DFT results

Within HSE12s, a trigonal TaHf2C2N(11-20) slab (P3m1, trigonal) (9.6 Å thick) (remark: doubtful: it includes the strain energy of another functional's geometry) is found to have a surface energy γ of 3.43 J/m^2.
Within HISS+SOC, a trigonal RhSrO6I(11-20) slab (P312, trigonal) (5.2 Å thick) (remark: doubtful: it includes the strain energy of another functional's geometry) is found to have a surface energy γ of 1.24 J/m^2.